Computed values

According to LAK, Ti2GeSi2 (Immm) has a volume per atom of 16 Å^3/atom. At the DFT-PBEsol level, NdSF (Cmme, orthorhombic) shows a largest on-site spin moment of 2.879 μ_B.